Computed values

## Sb4 Si3 [P63/m, No. 176]
DFT (PBE) results
calculated band-gap energy: 0.00 eV